rutile TiO2(110) fluorinated to 5.2 bridging and 5.2 terminal F atoms nm⁻², C atom (bonded to 3 H and O) of intact adsorbed MeOH, θ = 0.87 nm⁻² by r²SCAN on r²SCAN+rVV10 geometries (remark: one of several forms of this termination; the surface is metastable, as it has a lower form) -> ground-state Bader charge of C 0.43 e, atoms-in-molecules (AIM) charge on C with the core vacancy present and its charge counted -0.59 e, core-hole-induced increase in the adsorbate's Bader electron count (overestimates CT) 0.16
hexagonal La2O3(0001) hydroxylated to 10.0 OH groups/nm², C atom (in C8H20N2OTa; bonded to 3 H and C; one of 5 alike) of the adsorbed product of the step O-Ta(NtBu)(NEt2)2* + H2O → O-Ta(NtBu)(NEt2)(OH)* + HNEt2 (earlier: Ta(NtBu)(NEt2)3 binds at O-H and loses NEt2 as HNEt2), θ = 0.83 nm⁻² by r²SCAN on r²SCAN+rVV10 geometries (remark: one of several forms of this termination; the surface is metastable, as it has a lower form; the product may have lower forms; a little less sure, as it converged slowly) -> atoms-in-molecules (AIM) charge on C with the core vacancy present and its charge counted -1.11 e, core-hole-induced increase in the adsorbate's Bader electron count (overestimates CT) 0.11
Ru(0001) with 1 ML of H in fcc sites, C atom (bonded to 2 H, O and C; one of 3 alike) of intact adsorbed (3-aminopropyl)triethoxysilane, θ = 0.63 nm⁻² by r²SCAN on r²SCAN+rVV10 geometries (remark: at best metastable, as a reacted form is lower) -> ground-state Bader charge of C 0.52 e, atoms-in-molecules (AIM) charge on C with the core vacancy present and its charge counted -0.57 e, core-hole-induced increase in the adsorbate's Bader electron count (overestimates CT) 0.21, spread of the C 1s initial-state shifts across like atoms (highest minus lowest) 0.14 eV
clean C54-TiSi2(001), C atom (in C3H9Si; bonded to 3 H and Si, and to Ti of the surface) of reacted SiMe3F (split into C3H9Si (on Si and Ti) and F (on Ti)), θ = 0.64 nm⁻² by r²SCAN on r²SCAN+rVV10 geometries (remark: the thin slab distorts; the surface is metastable, as it has a lower form; other products may be lower) -> ground-state Bader charge of C -0.77 e, atoms-in-molecules (AIM) charge on C with the core vacancy present and its charge counted -1.44 e, core-hole-induced increase in the adsorbate's Bader electron count (overestimates CT) 0.64
bare monoclinic ZrO2(-111), C atom (bonded to H, 2 C and Co; one of 5 alike) of intact adsorbed CoCp(CO)2, coverage 0.75 per nm² by r²SCAN on r²SCAN+rVV10 geometries -> ground-state Bader charge of C -0.14 e, spread of the C 1s initial-state shifts across like atoms (highest minus lowest) 0.13 eV
hydroxyl-covered monoclinic HfO2(001) with a bridging OH density of 7.6 × 10¹⁴ cm⁻², C atom (in C12H29N3Ta; bonded to 3 H and C; one of 7 alike) of the adsorbed product of the step O-H* + Ta(NtBu)(NEt2)3 → O-Ta(NtBu)(NEt2)2* + HNEt2, θ = 0.95 nm⁻² by r²SCAN on r²SCAN+rVV10 geometries (remark: the product may have lower forms) -> ground-state Bader charge of C 0.02 e, atoms-in-molecules (AIM) charge on C with the core vacancy present and its charge counted -1.11 e, core-hole-induced increase in the adsorbate's Bader electron count (overestimates CT) 0.15, spread of the C 1s initial-state shifts across like atoms (highest minus lowest) 0.52 eV
Cl-terminated Si0.5Ge0.5(100)-(2×1) (one Cl per dimer atom), C atom (bonded to H, N and C; one of 2 alike) of intact adsorbed pyridine, θ = 0.82 nm⁻² by r²SCAN on r²SCAN+rVV10 geometries (remark: one random arrangement of the alloy; a bond of the surface opens; less sure, as electrons probably drifted into a level that the hole pulls down) -> atoms-in-molecules (AIM) charge on C with the core vacancy present and its charge counted -0.70 e, core-hole-induced increase in the adsorbate's Bader electron count (overestimates CT) 0.43
Si3N4 (amorphous, 4.3 NH2 + 4.3 NH per nm²), C atom (in a molecule with no bond to the surface; bonded to 2 H, O and C) of intact adsorbed EtOH, θ = 0.86 nm⁻² by r²SCAN on r²SCAN+rVV10 geometries (remark: one small patch, and a learned potential made the glass; the surface is metastable, as it has a lower form) -> ground-state Bader charge of C 0.56 e, atoms-in-molecules (AIM) charge on C with the core vacancy present and its charge counted -0.56 e, core-hole-induced increase in the adsorbate's Bader electron count (overestimates CT) 0.08
bare β-Ga2O3(010), C atom (in C6H18HfN3; bonded to 3 H and N; 2.4 Å above the adsorbate-free surface's top heavy atom) of the adsorbed product of the step Hf(NMe2)4 → Hf(NMe2)3* + NMe2*, coverage 0.73 per nm² by r²SCAN on r²SCAN+rVV10 geometries (remark: the surface is metastable, as it has a lower form; the product may have lower forms) -> ground-state Bader charge of C 0.25 e, atoms-in-molecules (AIM) charge on C with the core vacancy present and its charge counted -0.82 e, core-hole-induced increase in the adsorbate's Bader electron count (overestimates CT) 0.18
Si(100)-(2×1), with one NH2 and one H on each dimer, and every NH2 on the same side of the row, C atom (bonded to 3 H and Al; one of 3 alike) of intact adsorbed AlMe3, coverage 0.85 per nm² by r²SCAN on r²SCAN+rVV10 geometries -> ground-state Bader charge of C -0.68 e, atoms-in-molecules (AIM) charge on C with the core vacancy present and its charge counted -1.33 e, core-hole-induced increase in the adsorbate's Bader electron count (overestimates CT) 0.08, spread of the C 1s initial-state shifts across like atoms (highest minus lowest) 0.34 eV
clean Cu(111), C atom (bonded to 3 H and Si) of intact adsorbed SiMe(NMe2)3, θ = 1.14 nm⁻² by r²SCAN on r²SCAN+rVV10 geometries (remark: the hole is probably overscreened in this small cell) -> atoms-in-molecules (AIM) charge on C with the core vacancy present and its charge counted -1.47 e, core-hole-induced increase in the adsorbate's Bader electron count (overestimates CT) 0.43
clean wurtzite ZnO(10-10), C atom (in C9H21O3Ti; bonded to 3 H and C; C-C 1.51 Å; one of 4 alike) of the adsorbed product of the step Ti(OiPr)4 → Ti(OiPr)3* + OiPr*, θ = 0.75 nm⁻² by r²SCAN on r²SCAN+rVV10 geometries (remark: the product may have lower forms) -> ground-state Bader charge of C 0.02 e, atoms-in-molecules (AIM) charge on C with the core vacancy present and its charge counted -1.12 e, core-hole-induced increase in the adsorbate's Bader electron count (overestimates CT) 0.19, spread of the C 1s initial-state shifts across like atoms (highest minus lowest) 0.37 eV
clean RuAl(110) slab, C atom (bonded to H and 2 C, and to Ru of the surface; one of 4 alike) of intact adsorbed MgCp2, θ = 1.00 nm⁻² by r²SCAN on r²SCAN+rVV10 geometries (remark: partly dissociated, with a bond stretched by over 18%; at best metastable, as a reacted form is lower) -> ground-state Bader charge of C -0.14 e, atoms-in-molecules (AIM) charge on C with the core vacancy present and its charge counted -1.24 e, core-hole-induced increase in the adsorbate's Bader electron count (overestimates CT) 0.65
Pt(111) slab with a p(2×2) array of O adatoms in threefold fcc positions (¼ monolayer), C atom (in C9H9O3Ru; bonded to 2 H, C and Ru; C-C 1.44 Å, C-Ru 2.21 Å) of the adsorbed product of the step Ru(dmbd)(CO)3 → C9H9O3Ru* + H* (Ru(dmbd)(CO)3 dissociates at a C-H bond of one of the diene's methyls; dmbd = 2,3-dimethylbutadiene), θ = 0.94 nm⁻² by r²SCAN on r²SCAN+rVV10 geometries (remark: the program warned about the relaxation's electronic state; the product may have lower forms) -> ground-state Bader charge of C -0.15 e, atoms-in-molecules (AIM) charge on C with the core vacancy present and its charge counted -1.18 e, core-hole-induced increase in the adsorbate's Bader electron count (overestimates CT) 0.78
clean TiN(100) slab, C atom (bonded to 3 H and O; one of 3 alike) of intact adsorbed Si(nPr)(OMe)3, θ = 0.56 nm⁻² by r²SCAN on r²SCAN+rVV10 geometries (remark: the hole is probably overscreened in this small cell) -> atoms-in-molecules (AIM) charge on C with the core vacancy present and its charge counted -0.61 e, core-hole-induced increase in the adsorbate's Bader electron count (overestimates CT) 0.54
clean AlN(10-10) slab, C atom (bonded to 3 H and C; C-C 1.52 Å) of intact adsorbed SiH3(NiPr2), θ = 1.08 nm⁻² by r²SCAN on r²SCAN+rVV10 geometries (remark: at best metastable, as a reacted form is lower) -> ground-state Bader charge of C -0.06 e, atoms-in-molecules (AIM) charge on C with the core vacancy present and its charge counted -1.12 e, core-hole-induced increase in the adsorbate's Bader electron count (overestimates CT) 0.13
TaN(100) (cubic, clean, distorted), C atom (bonded to H and 2 C, and to Ta of the surface; C-C 1.49 Å, C-surface Ta 2.29 Å; one of 2 alike) of intact adsorbed benzene, θ = 0.65 nm⁻² by r²SCAN on r²SCAN+rVV10 geometries (remark: the thin slab distorts; the surface is metastable, as it has a lower form) -> ground-state Bader charge of C -0.24 e, atoms-in-molecules (AIM) charge on C with the core vacancy present and its charge counted -1.16 e, core-hole-induced increase in the adsorbate's Bader electron count (overestimates CT) 0.63
clean MgO(100) slab, C atom (bonded to N and 3 C; one of 2 alike) of intact adsorbed SiH2(NHtBu)2, θ = 0.71 nm⁻² by r²SCAN on r²SCAN+rVV10 geometries -> ground-state Bader charge of C 0.41 e, atoms-in-molecules (AIM) charge on C with the core vacancy present and its charge counted -0.70 e, core-hole-induced increase in the adsorbate's Bader electron count (overestimates CT) 0.12
single C atom inserted into amorphous W2N, one cell, ground-state site, nearest neighbors W at 2.11, 2.14, 2.15, 2.21, 2.21 and 2.21 Å by r²SCAN (remark: a most stable site has a host atom moved to another place, and a lower one may have been missed; a learned potential made the glass) -> net Bader charge of the carbon atom -1.66 e, approximate V̄_C per atom 4.5 Å3, greatest distance moved by a host atom (one of the nitrogen atoms) 3.10 Å
(101) face of alpha-cristobalite SiO2 with 2.4 O-bound trimethylsilyl groups and 2.4 OH groups per square nanometre, C atom (in CH2; bonded to 2 H, and to C and Si of the surface) of reacted CH2 (turned into C2H5 (with CH3 from the slab, on Si)), θ = 0.61 nm⁻² by r²SCAN on r²SCAN+rVV10 geometries (remark: one of several forms of this termination; other products may be lower) -> ground-state Bader charge of C -0.66 e, atoms-in-molecules (AIM) charge on C with the core vacancy present and its charge counted -1.35 e, core-hole-induced increase in the adsorbate's Bader electron count (overestimates CT) 0.73
4H-carborundum, As–Sc complex (AsSi–ScSi), 4H, 0 charge state, two Si sites coordinated by 4 C (1.89–1.90 Å) and by 4 C (1.88–1.89 Å) respectively by r²SCAN -> atoms-in-molecules (AIM) charge of one carbon atom 1.2 Å from the defect's center -2.14 e, C Bader charge (mean of 2 atoms, 2.5 Å from defect centre) -2.25 e, C Bader charge (mean of 2 atoms, 2.6 Å from defect centre) -2.65 e, Si Bader charge (mean of 2 atoms, 2.7 Å from defect centre) 2.74 e, atoms-in-molecules (AIM) charge of one carbon atom 3.4 Å from the defect's center -2.27 e, atoms-in-molecules (AIM) charge of one carbon atom 3.5 Å from the defect's center -2.65 e
clean Ta(110), C atom (bonded to 2 O and C, and to Ta of the surface) of intact adsorbed acetic acid, θ = 0.81 nm⁻² by r²SCAN on r²SCAN+rVV10 geometries (remark: at best metastable, as a reacted form is lower) -> ground-state Bader charge of C 0.49 e, atoms-in-molecules (AIM) charge on C with the core vacancy present and its charge counted -0.22 e, core-hole-induced increase in the adsorbate's Bader electron count (overestimates CT) 0.69
hydroxylated α-Al2O3(0001) termination with 15.3 μ-OH/nm², C atom (in a molecule with no bond to the surface; bonded to 2 O and C) of intact adsorbed tBuCOOH, θ = 0.73 nm⁻² by r²SCAN on r²SCAN+rVV10 geometries (remark: less sure, as electrons probably drifted into a level that the hole pulls down) -> atoms-in-molecules (AIM) charge on C with the core vacancy present and its charge counted 0.47 e, core-hole-induced increase in the adsorbate's Bader electron count (overestimates CT) 0.12
clean W(110), C atom (in C8H21N2Si; bonded to 2 H, N and C; C-N 1.49 Å, C-C 1.51 Å) of reacted SiH2(NEt2)2 (split into C8H21N2Si (on W) and H (on W)), θ = 0.67 nm⁻² by r²SCAN on r²SCAN+rVV10 geometries (remark: other products may be lower) -> ground-state Bader charge of C 0.29 e, atoms-in-molecules (AIM) charge on C with the core vacancy present and its charge counted -0.79 e, core-hole-induced increase in the adsorbate's Bader electron count (overestimates CT) 0.59